Simulation summary

According to DFT-PBEsol, a neutral As vacancy (next to 4 Sc and 2 Ti) in Sc4TiAs5 [I4/m] (40-atom cell, from the pure elements) has a formation energy of 2.95 eV.
At the DFT (LDA) level, a neutral In-on-Ag antisite in Ca2AgIn5 [I4/mmm] (32-atom cell, from the pure elements) (remark: doubtful: it includes the strain energy of another functional's geometry) shows a formation energy of -0.69 eV.
At the vdW-DF-cx level, a neutral missing Se atom (v<sub>Se</sub>) (3-fold site) in rhombohedral Sb<sub>10</sub>Se<sub>3</sub> [R-3m, No. 166] (52-atom cell, Sb-rich) (remark: doubtful: it includes the strain energy of another functional's geometry) shows a formation energy of 1.62 eV.
According to AM05, neutral antisite Ag on the Al sublattice (Ag<sub>Al</sub>) (site 2 of 3) in monoclinic YAg<sub>7</sub>Al<sub>5</sub> intermetallic [C2, No. 5] (26-atom cell, from the pure elements) (remark: doubtful: it includes the strain energy of another functional's geometry) has a formation energy of 0.32 eV.